DFT results

Crystal; Symmetry; Case; Theory; Density [g/cm3]; Average nearest-neighbour interatomic distance [Å]; Shortest V nearest-neighbour distance [Å]; Maximum first-shell V–neighbour separation r_max [Å]; Relative change in the (001) interplanar spacing [%]
TiNbVW; F-43m; +1.5% biaxial strain in the (001) plane; r²SCAN; 9.682; 2.756; 2.756; 2.756; -1.636